First-principles data

a free-standing (100) slab of nonpolar orthorhombic (Pbcn) Hf0.5Zr0.5O2 with 6 cation layers (4.9 × 5.7 × 5.2 Å cell setting, Hf/Zr ordered in alternate layers, substitutional NH on 1 O site(s) per 30 Å² of each surface) was studied in r²SCAN+rVV10 (remark: not checked against measurements; it may have no barrier to the lower form; only metastable), where its magnitude of the cation off-centring relative to the anions, parallel to the surface, at the centre of the film equals 0.059 Å and its size of the out-of-plane polar shift between the cation and anion sublattices in the middle of the film equals 0.000 Å.